Simulation summary

r2SCAN meta-GGA predicts that trigonal As1 B1 Ga1 N1 (space group P3m1, trigonal) (remark: doubtful: it includes the strain energy of another functional's geometry) has a formation energy of -0.32 eV/atom.
PET-OMat-S (machine-learned potential) predicts that Al4P3As (space group Amm2) has a formation energy of -0.59 eV/atom.
PET-OMAD-S (machine-learned potential) predicts that Ti2GaC MAX phase (space group P63/mmc) has a formation energy of -0.83 eV/atom.
DFT (PBE) predicts that trigonal B1 N2 Sc1 (space group P3m1, trigonal) (remark: doubtful: it includes the strain energy of another functional's geometry) has a formation energy of -0.73 eV/atom.
DFT (PBEsol) predicts that trigonal C1 Hf1 N1 Zr1 (space group P3m1, trigonal) (periodic 4/4 multilayer) has a formation energy of -1.34 eV/atom.
r2SCAN+rVV10 gives Sn2Ge2Se2TeS (space group Pm) (1 + 1 superlattice) a formation energy of -0.31 eV/atom.
PBE+D3(BJ) predicts that a sheet of ZrS2 has a formation energy of -1.59 eV/atom.
DFT (PBE) predicts that monoclinic Pd1 Pt3 Si4 (space group Pm, monoclinic) (remark: doubtful: it includes the strain energy of another functional's geometry) has a formation energy of -0.63 eV/atom.
PBE+D3 predicts that tetragonal Bi2 O2 Te1 (space group I4/mmm, tetragonal) (remark: doubtful: it includes the strain energy of another functional's geometry) has a formation energy of -0.91 eV/atom.
PET-MAD-S 1.6+D3(BJ) (machine-learned potential) gives Cs2MgCdBr6 (space group P-3m1) (1 + 1 superlattice) a formation energy of -1.89 eV/atom.
DFT (PBEsol) gives monoclinic C1 N2 Nb2 Ti1 (space group Pm, monoclinic) a formation energy of -0.98 eV/atom.
DFT-LDA gives rhombohedral Bi1 Li1 O6 Ti2 (space group R3, rhombohedral) (remark: doubtful: it includes the strain energy of another functional's geometry) a formation energy of -2.83 eV/atom.
LAK predicts that tetragonal Ge2 La1 Pd2 (space group I4/mmm, tetragonal) (remark: doubtful: it includes the strain energy of another functional's geometry) has a formation energy of -0.79 eV/atom.
SCAN gives a 2D slab of Hf1 S1 Te1 (remark: doubtful: it includes the strain energy of another functional's geometry) a formation energy of -1.31 eV/atom.
PBE+D3(BJ) gives a 2D slab of Bi3 N4 a formation energy of 1.04 eV/atom.
PET-MAD-S 1.6 (machine-learned potential) predicts that GaBIn2P4 (space group P-4m2) (1 + 1 superlattice) has a formation energy of -0.18 eV/atom.